Task: estimate the PBE+D3(BJ) result for Cu1 In1 O2 (P4mm, No. 99) (at 8 GPa).
Answer: density of states within about 0.2 eV of the Fermi level 0.266 states/eV per atom and mean Fermi velocity 6.116 10⁵ m/s

Task: estimate the DFT-LDA result for C1 Ge4 Hf1 Si4 (R3m, No. 160).
Answer: density of states within about 0.2 eV of the Fermi level 0.430 states/eV per atom

Task: estimate the GGA-PBE result for Ag1 As2 Ni1 Sr1 (I-4m2, No. 119).
Answer: density of states within about 0.2 eV of the Fermi level 0.367 states/eV per atom

Task: estimate the vdW-DF-C09 result for CdCuO2 (P4/mmm).
Answer: density of states within about 0.2 eV of the Fermi level 0.203 states/eV per atom and mean Fermi velocity 5.881 10⁵ m/s

Q: What does GFN1-xTB (tight binding) give for CSi7 (Amm2) (+2.4% biaxial strain in the (100) plane)?
A: The density of states within about 0.2 eV of the Fermi level is 0.136 states/eV per atom, the energy relative to the unstrained cell is 13.19 meV/atom and the mean in-plane stress, positive in tension is 4.515 GPa.

Q: What does GGA-PBEsol give for Au1 Pt1 (P-6m2, No. 187) (-1% uniaxial strain along [0001])?
A: The density of states within about 0.2 eV of the Fermi level is 0.536 states/eV per atom, the mean Fermi velocity is 6.880 10⁵ m/s, the energy relative to the unstrained cell is 1.011 meV/atom and the uniaxial stress, positive in tension is -2.282 GPa.

Task: estimate the WC result for In2 Ni1 O4 (I4/mmm, No. 139).
Answer: density of states within about 0.2 eV of the Fermi level 0.254 states/eV per atom, spin polarisation near the Fermi level -32.35 % and largest spin moment on one atom 0.446 μB

Q: What does DFT-LDA give for C1 Pb2 Si1 (P-6m2, No. 187)?
A: The density of states within about 0.2 eV of the Fermi level is 0.689 states/eV per atom.